Simulation summary

Within r2SCAN meta-GGA, an O atom (bonded to 2 In and 2 Ga; 3.95 Å from the defect) at interstitial H (charge -1; as H on metal; nearest metals Ga at 1.5 Å, Zn at 2.5 Å, In at 2.6 Å, Zn at 2.9 Å and In at 3.3 Å) in a-InGaZnO4 cooled at a rate of 270 × 10¹² K/s (remark: such values missed their lab check; a learned potential made the glass; usually not the lowest form at this charge) is found to have a quadrupole coupling C_Q of ¹⁷O of 4.82 MHz and a field-gradient asymmetry η of 0.61.
Within ωB97M-V//r2SCAN+rVV10, HCl adsorbed on low-cristobalite SiO2(101) with a surface Cl density of 4.9 nm⁻² (adsorbed without dissociation, 0.61/nm²) (remark: not checked against measurements) is found to have an adsorption energy (negative if bound) of -0.19 eV.